First-principles data

| Compound | Symmetry | Method | Computed band gap [eV] |
|---|---|---|---|
| O20Sc3Ta3Ti4 | Cmmm | HSE06 | 3.8 |